When ordered BCl1.5I1.5 (Pm) (under an applied pressure of 4.5 GPa) is calculated with PET-OMat-S+D3(BJ) (machine-learned potential) (remark: without LO-TO splitting), the highest Γ-point phonon frequency is 910 cm^-1.